Computed values

## brownmillerite-type dicalcium aluminate, Zr_Al defect (4-fold site), 1 in 8
PBEsol results
total spin magnetic moment of the cell: 1 μB
maximum atom-resolved spin moment: 0.177 μB

## MgMoF6 [P-31c], In substituting for Mo, 1 in 6
r2SCAN+rVV10 results
total spin magnetic moment of the cell: 9 μB
maximum atom-resolved spin moment: 1.204 μB

## cubic CoRh7 [Fm-3m, #225], neutral Co_Rh defect (next to 2 Co and 10 Rh), 32-atom cell
HISS results
remark: not the ground state; doubtful
total spin magnetic moment of the cell: 23.69 μB

## monoclinic InScGe2O7 [C2, #5], Ca_Sc defect, 1 in 4
r2SCAN results
total spin magnetic moment of the cell: 1 μB
maximum atom-resolved spin moment: 0.194 μB